According to r²SCAN, the wurtzite aluminum phosphide (101̄0) surface (6.7 Å film) (remark: doubtful: it includes the strain energy of another functional's geometry) has a surface energy σ of 0.90 J m-2.
At the PET-OMat-S (machine-learned potential) level, the (001) surface of CaAgZn (C2/m) (21.1 Å film) shows a surface energy σ of 0.52 J m-2.
At the r²SCAN level, the (010) surface of PtCu2 (P21/m) (5.4 Å film) shows a surface energy σ of 1.94 J m-2.
At the PBE level, the rhombohedral InAlPSb (112̄0) surface (R3m) (8.5 Å film) shows a surface energy σ of 0.28 J m-2.
At the LDA level, the rhombohedral yttrium scandate (112̄0) surface (R3c) (8.3 Å film) (remark: doubtful: it includes the strain energy of another functional's geometry) shows a surface energy σ of 1.55 J m-2.
At the PBE level, the (11-20) surface of Mg3ZnO4 (P3m1) (4.9 Å film) shows a surface energy σ of 1.22 J m-2.
According to PBE+U, the monoclinic magnesium metavanadate (0 1 0) surface (C2/m) (3.5 Å film) (remark: doubtful: it includes the strain energy of another functional's geometry) has a surface energy σ of 0.41 J m-2.
According to PBE, the rhombohedral PbSnSTe (112̄0) surface (R3m) (8.8 Å film) has a surface energy σ of 0.17 J m-2.
According to PBEsol, the (100) surface of CoNiSi2 (P21) (4.4 Å film) has a surface energy σ of 1.61 J m-2.
According to MACE-MPA-0 (machine-learned potential), the rhombohedral InGaSbAs (112̄0) surface (R3m) (6.6 Å film) has a surface energy σ of 0.35 J m-2.
According to WC, the (111) surface of Fe (Im-3m) (12.7 Å film) (remark: doubtful: it includes the strain energy of another functional's geometry) has a surface energy σ of 3.28 J m-2. As measured, Fe (bcc, Im-3m) has a mean surface energy of 2.1 J/m².
According to LDA, the hexagonal aluminum monoxycarbide (112̄0) surface (P6̄m2) (8.6 Å film) (remark: doubtful: it includes the strain energy of another functional's geometry) has a surface energy σ of 1.47 J m-2.